DFT results

r2SCAN+rVV10 run on Hf2N2S (space group Immm) finished: magnetic moment per atom = 0.0 μ_B/atom
DFT (PBE) run on MgPt8Ag intermetallic (space group Pm) finished: mean atomic volume = 16 Å³/atom
DFT (PBEsol) run on TiN on 1.9 nm HfO2 and 0.7 nm SiO2, oxygen plane with 2 N, contact plane with 2 Al and 2 Ga finished: separation work = 5.22 J m-2
DFT (PBE) run on Th2Ge (thorium germanide) (space group I4/mcm), (211) surface finished: γ_surf = 1.2 J m-2
r2SCAN meta-GGA run on Rb2Li3InO4 (space group Ibam) finished: ρ_calc = 4.15 g cm⁻³, energy relative to the most stable decomposition products = 33 meV atom⁻¹, cohesive energy = 3.74 eV per atom
HSE (33% exact exchange) defect energies in mass action run on magnesium-doped GaP containing 30 mol% GaAs, with a dopant concentration of 10^18 cm⁻³, after growth in 10^−1 bar of hydrogen at 1000 °C and anion share 0.9 followed by annealing at 550 °C finished: log10 p (cm^-3) = 17.90, log10 of the compensating charge density in cm⁻³ = 16.5
HSE06 hybrid DFT run on BeNiF6 (space group P-1) finished: theoretical band gap Eg = 3.3 eV
r2SCAN meta-GGA run on Ca2Pd2Cd intermetallic (space group Immm), (011) surface finished: γ_surf = 0.9 J m-2
r2SCAN meta-GGA run on K2Na3La3O7 (potassium sodium lanthanum oxide) (space group R3m) finished: magnetic moment per atom = 0.0 μ_B/atom
r2SCAN+rVV10 run on RbInCl2F2 (space group P4/mmm) finished: conduction-band effective mass = 0.42 m₀
r2SCAN meta-GGA run on CoRh3O6 (space group P21) finished: bulk modulus K = 266 GPa
r2SCAN meta-GGA run on HfGa2-type Al2Ti finished: enthalpy of formation = -0.5 eV per atom